## B27 titanium monosilicide, shear strain of +6.75% between the [001] and [010] directions
TM results
density of states within about 0.2 eV of the Fermi level: 0.309 states/eV per atom

## Cu$_3$Co$_2$Mo$_3$ (R32)
PBEsol results
density of states within about 0.2 eV of the Fermi level: 0.984 states/eV per atom

## Sc$_5$Sb$_4$S (Immm), -2.4% strain applied along the [010] axis
PBEsol results
density of states within about 0.2 eV of the Fermi level: 0.274 states/eV per atom
energy relative to the unstrained cell: 8.011 meV/atom
uniaxial stress, positive in tension: -4.753 GPa

## YPd2Zn (P63/mmc)
WC results
density of states within about 0.2 eV of the Fermi level: 0.464 states/eV per atom

## CoFe$_3$ (P2/m)
PBEsol results
density of states within about 0.2 eV of the Fermi level: 0.702 states/eV per atom
mean Fermi velocity: 3.520 10⁵ m/s
spin polarisation near the Fermi level: -2.99 %
largest spin moment on one atom: 2.470 μB

## In$_5$CuPd$_4$ (P3m1), under biaxial strain of +2% in the (0001) plane
mBEEF results
density of states within about 0.2 eV of the Fermi level: 0.412 states/eV per atom

## Cu$_2$PbSrAs$_2$ (P-3m1)
r2SCAN results
density of states within about 0.2 eV of the Fermi level: 0.181 states/eV per atom

## In2AlAs2Sb (P-3m1), on the lattice of In2AlP2Sb
HSE06 results
density of states within about 0.2 eV of the Fermi level: 0.337 states/eV per atom

## neptunium (Np) (P4/nmm), under biaxial strain of +1.2% in the (001) plane
SOGGA11 results
density of states within about 0.2 eV of the Fermi level: 2.110 states/eV per atom
mean Fermi velocity: 2.112 10⁵ m/s
energy relative to the unstrained cell: 8.881 meV/atom
mean in-plane stress, positive in tension: 6.187 GPa

## NiSrSe$_3$ (P6$_3$mc)
PBEsol results
density of states within about 0.2 eV of the Fermi level: 0.715 states/eV per atom

## Al$_4$Pt$_3$ (R-3m), lattice parameters set to Rh$_3$Al$_4$ values
MS2 results
density of states within about 0.2 eV of the Fermi level: 0.337 states/eV per atom

## In2AlP2Sb (P-3m1)
LDA (VWN) results
density of states within about 0.2 eV of the Fermi level: 0.394 states/eV per atom

## AuCu2Li (I-4m2)
PBEsol results
density of states within about 0.2 eV of the Fermi level: 0.262 states/eV per atom
mean Fermi velocity: 9.773 10⁵ m/s

## CoFeCrYC (Pmmm), -4.5% (001) biaxial strain, out-of-plane dimension fixed
HSE06 results
density of states within about 0.2 eV of the Fermi level: 0.316 states/eV per atom
spin polarisation near the Fermi level: -67.62 %
largest spin moment on one atom: 1.983 μB

## MoHf$_2$ (C2/m)
PBEsol results
density of states within about 0.2 eV of the Fermi level: 0.903 states/eV per atom

## Ti$_2$FeSi$_2$ (P4/mbm)
PBEsol+SOC results
density of states within about 0.2 eV of the Fermi level: 0.618 states/eV per atom
largest spin moment on one atom: 0.935 μB
largest orbital moment on one atom, in size: 0.016 μB

## HgCs (Pm-3m)
r2SCAN results
density of states within about 0.2 eV of the Fermi level: 1.197 states/eV per atom
mean Fermi velocity: 4.654 10⁵ m/s
shear modulus (Hill average): 4.02 GPa
Young's modulus (Hill average): 10.38 GPa
Poisson's ratio (Hill average): 0.289
longitudinal speed of sound in a polycrystal: 1.506 km/s

## CoNi2Si2 (I4/mmm)
PBEsol results
density of states within about 0.2 eV of the Fermi level: 0.741 states/eV per atom
spin polarisation near the Fermi level: -9.43 %
largest spin moment on one atom: 0.396 μB

## Zr$_2$B$_3$ (Cmcm), -1% strain applied along the [001] axis
HISS results
density of states within about 0.2 eV of the Fermi level: 0.240 states/eV per atom
energy relative to the unstrained cell: 1.987 meV/atom
uniaxial stress, positive in tension: -5.487 GPa

## ZnNi$_2$Y (Pmma), shear strain of +2.4% between the [100] and [001] directions
LDA results
density of states within about 0.2 eV of the Fermi level: 0.705 states/eV per atom

## NiCoW$_2$Nb$_4$ (R-3m)
optPBE-vdW results
density of states within about 0.2 eV of the Fermi level: 0.890 states/eV per atom
spin polarisation near the Fermi level: 17.56 %
largest spin moment on one atom: 1.010 μB

## NiPd$_4$Fe$_4$Mn (P4mm)
PBEsol results
density of states within about 0.2 eV of the Fermi level: 0.692 states/eV per atom
spin polarisation near the Fermi level: -51.90 %
largest spin moment on one atom: 3.432 μB

## Zr2TaTe6 (C2/m)
rev-vdW-DF2 results
density of states within about 0.2 eV of the Fermi level: 0.480 states/eV per atom

## VSb$_2$S$_6$ (R3)
r2SCAN+D3(BJ) results
density of states within about 0.2 eV of the Fermi level: 0.379 states/eV per atom

## V3Pt5 (P4/mmm)
r2SCAN+rVV10 results
density of states within about 0.2 eV of the Fermi level: 0.720 states/eV per atom

## ZrW2MoSi4 (C2/m)
vdW-DF-cx results
density of states within about 0.2 eV of the Fermi level: 0.569 states/eV per atom

## WIr2Ga (P4/mmm)
vdW-DF3-opt1 results
density of states within about 0.2 eV of the Fermi level: 0.370 states/eV per atom
mean Fermi velocity: 6.549 10⁵ m/s

## AgCo (P4/nmm)
PBEsol results
density of states within about 0.2 eV of the Fermi level: 0.715 states/eV per atom
mean Fermi velocity: 3.622 10⁵ m/s
spin polarisation near the Fermi level: -60.08 %
shear modulus (Hill average): 52.17 GPa
Young's modulus (Hill average): 140.2 GPa
elastic constant C11: 219.6 GPa

## φ-In$_2$Ag (I4/mcm), +1.5% strain applied along the [001] axis
HSE06 results
density of states within about 0.2 eV of the Fermi level: 0.344 states/eV per atom

## Ir$_2$UGe$_2$ (I4/mmm), under biaxial strain of +3% in the (001) plane
PBEsol+SOC results
remark: not the ground state; doubtful
density of states within about 0.2 eV of the Fermi level: 1.479 states/eV per atom
largest spin moment on one atom: 1.505 μB
largest orbital moment on one atom, in size: 2.573 μB

## CuAg$_9$ (C2/m), -1% strain applied along the [001] axis
r2SCAN results
density of states within about 0.2 eV of the Fermi level: 0.246 states/eV per atom
energy relative to the unstrained cell: 0.469 meV/atom
uniaxial stress, positive in tension: -0.929 GPa

## CaLi (Pm-3m)
r2SCAN results
density of states within about 0.2 eV of the Fermi level: 0.847 states/eV per atom
mean Fermi velocity: 6.049 10⁵ m/s
shear modulus (Hill average): 8.99 GPa
Young's modulus (Hill average): 22.83 GPa
elastic constant C11: 25.10 GPa
elastic constant C12: 12.27 GPa